DFT results

HSE06 hybrid DFT gives Co_Ge× (next to 3 Co, 2 Ge and 6 Pd) in PdCoGe (P-62m, #189) (27-atom host supercell) (remark: not the ground state) an electronic DOS in a window of about ±0.4 eV centered on the Fermi energy of 0.264 states/eV per atom, a spin polarization near EF of -19.85 %, a net spin magnetic moment per cell of 18.22 μ_B and a largest on-site spin moment of 2.038 μ_B.
HSE06 hybrid DFT predicts that Ti substituting for Zr (8-fold site) in ZrNiCuAl (P-6m2) (1 in 8) has an electronic DOS in a window of about ±0.4 eV centered on the Fermi energy of 0.443 states/eV per atom.
DFT (PBEsol) gives C substituting for N in UNCl (P4/nmm) (1 in 8) (remark: doubtful) an electronic DOS in a window of about ±0.4 eV centered on the Fermi energy of 1.620 states/eV per atom and a spin polarization near EF of 93.43 %.
r²SCAN+D3(BJ)-ATM predicts that Ga_Pt× in Mg3Pt2PdGa3 (P31m, #157) (27-atom host supercell) has an electronic DOS in a window of about ±0.4 eV centered on the Fermi energy of 0.322 states/eV per atom.
r2SCAN meta-GGA predicts that Ti_Pd in B2 PdCu (1-in-16 replacement) has an electronic DOS in a window of about ±0.4 eV centered on the Fermi energy of 0.471 states/eV per atom.
HSE06 hybrid DFT predicts that HfFeCo4 (F-43m, #216) (remark: doubtful: the cells may be in different spin or electronic states, so their differences needn't come from the stated change) has an electronic DOS in a window of about ±0.4 eV centered on the Fermi energy of 0.420 states/eV per atom and a spin polarization near EF of -17.65 %.
HSE06+D3(BJ) gives PdNb2S6 (C2/m) an electronic DOS in a window of about ±0.4 eV centered on the Fermi energy of 0.080 states/eV per atom.
BEEF-vdW predicts that a neutral B vacancy in Nb5B2As (Fmmm) (32-atom cell) has an electronic DOS in a window of about ±0.4 eV centered on the Fermi energy of 0.429 states/eV per atom.